| compound | system | method | remark | Bader charge of Ir (ground state) [e] | Bader charge of Ir (with the core hole, counting its charge) [e] | range of the initial-state Ir 4f7/2 shifts over the like atoms (highest less lowest) [eV] |
|---|---|---|---|---|---|---|
| Ir(111) with one fcc-bound O atom per four top-layer Ir atoms (2×2 periodicity) | surface Ir atom (bonded to 9 Ir, and to I of the adsorbate; 1.2 Å below the adsorbate-free surface's top heavy atom; one of 3 alike) beside intact adsorbed HfI4, surface coverage 0.98 nm⁻² | r2SCAN on r2SCAN+rVV10 geometries | partly dissociated, with a bond stretched by over 18%; at best metastable, as a reacted form is lower; a bond of the surface opens | -0.05 | -0.20 | 0.29 |